{"formula": "SbNbAs2Cl2", "sg": "P3m1", "xc": "PBE+D3(BJ)", "average DOS within approximately ±0.2 eV of the Fermi level [states/eV per atom]": 0.697}
{"formula": "RuNiSi4", "sg": "R-3m", "case": "at 9 GPa", "xc": "RPBE", "average DOS within approximately ±0.2 eV of the Fermi level [states/eV per atom]": 0.327}
{"formula": "CrNbS2Se2", "sg": "P2/m", "case": "+2.4% uniaxial strain along [010]", "xc": "LDA", "average DOS within approximately ±0.2 eV of the Fermi level [states/eV per atom]": 0.506, "DOS spin polarization near E_F [%]": 19.13, "highest spin magnetic moment among all atomic sites [μB]": 2.161}
{"formula": "IrCo2", "sg": "P-3m1", "case": "under biaxial strain of +1.6% in the (0001) plane", "xc": "LDA", "average DOS within approximately ±0.2 eV of the Fermi level [states/eV per atom]": 1.044, "DOS spin polarization near E_F [%]": -15.43, "highest spin magnetic moment among all atomic sites [μB]": 1.588}
{"formula": "Si2CGe", "sg": "R3m", "xc": "optB86b-vdW", "average DOS within approximately ±0.2 eV of the Fermi level [states/eV per atom]": 0.229, "average Fermi velocity [10⁵ m/s]": 7.399}
{"formula": "Sn2Cd2Se3Te", "sg": "P4/mmm", "xc": "GGA-PBEsol", "average DOS within approximately ±0.2 eV of the Fermi level [states/eV per atom]": 0.192}
{"formula": "Mg2AuAg", "sg": "Fm-3m", "case": "under biaxial strain of +1.5% in the (111) plane", "xc": "GGA-PBE", "average DOS within approximately ±0.2 eV of the Fermi level [states/eV per atom]": 0.281, "average Fermi velocity [10⁵ m/s]": 12.41, "⟨σ_∥⟩ (tension positive) [GPa]": 2.095}
{"formula": "MoNbCN", "sg": "Pm", "case": "with the lattice vectors of TaNbCN", "xc": "LDA", "average DOS within approximately ±0.2 eV of the Fermi level [states/eV per atom]": 0.453}
{"formula": "WVSe4", "sg": "P-6m2", "case": "uniaxial strain ε = -2.25% along [1-100]", "xc": "LAK", "average DOS within approximately ±0.2 eV of the Fermi level [states/eV per atom]": 0.090, "DOS spin polarization near E_F [%]": -40.44, "highest spin magnetic moment among all atomic sites [μB]": 1.090}
{"formula": "TiAl2", "sg": "Cmmm", "xc": "r2SCAN+rVV10", "average DOS within approximately ±0.2 eV of the Fermi level [states/eV per atom]": 0.406}
{"formula": "VNbS4", "sg": "Cmmm", "case": "under biaxial strain of +3% in the (001) plane", "xc": "LDA", "average DOS within approximately ±0.2 eV of the Fermi level [states/eV per atom]": 0.715, "DOS spin polarization near E_F [%]": 15.95, "highest spin magnetic moment among all atomic sites [μB]": 0.280}
{"formula": "cubic perovskite BaNbO3", "sg": "Pm-3m", "xc": "vdW-DF-cx", "average DOS within approximately ±0.2 eV of the Fermi level [states/eV per atom]": 0.252, "G_H [GPa]": 93.92, "VRH Young's modulus [GPa]": 240.7, "C11 [GPa]": 350.6, "C12 [GPa]": 99.94, "C44 [GPa]": 77.33}
{"formula": "IrCuSbAs", "sg": "P3m1", "case": "on the lattice of CoCuSbAs", "xc": "GGA-PBE", "average DOS within approximately ±0.2 eV of the Fermi level [states/eV per atom]": 0.625, "average Fermi velocity [10⁵ m/s]": 5.321}
{"formula": "ordered Mg0.25Zn0.75S", "sg": "Pm-3m", "case": "at 2.5 GPa", "xc": "GGA-PBEsol", "remark": "doubtful", "average DOS within approximately ±0.2 eV of the Fermi level [states/eV per atom]": 0.089}
{"formula": "NaMoO2", "sg": "R-3m", "case": "under biaxial strain of +0.75% in the (11-20) plane", "xc": "LDA", "average DOS within approximately ±0.2 eV of the Fermi level [states/eV per atom]": 0.265, "average Fermi velocity [10⁵ m/s]": 6.287}
{"formula": "V2CuAl", "sg": "P3m1", "xc": "GGA-PBE", "average DOS within approximately ±0.2 eV of the Fermi level [states/eV per atom]": 1.044, "average Fermi velocity [10⁵ m/s]": 2.298, "Drude plasma energy ħω_p averaged over directions [eV]": 3.678, "intraband plasma energy for polarisation parallel to the basal plane [eV]": 3.754, "c-axis Drude plasma frequency [eV]": 3.520, "product of resistivity and electron mean free path, averaged over directions [10⁻¹⁶ Ω m²]": 10.20}